the reaction Cu(Me-amd)* + H* → Cu* + HMe-amd* on Al/Cu-terminated η2-CuAl(001) (axes b < c < a) (HMe-amd: N,N'-dimethylacetamidine, Me-amd: N,N'-dimethylacetamidinate) was studied in rev-vdW-DF2 (remark: the saddle is only one stage's, and another may be higher; DFT didn't follow the whole path), where its length of the breaking Cu-N bond in the transition state equals 2.35 Å, its N–H distance in the transition state, forming bond equals 1.08 Å, its modulus of the imaginary harmonic frequency of the transition structure on a rigid slab equals 60 1/cm, its net adsorbate charge at the transition state from Bader analysis equals -0.88 e and its ΔE_ZPE‡ for the forward reaction equals 0.08 eV.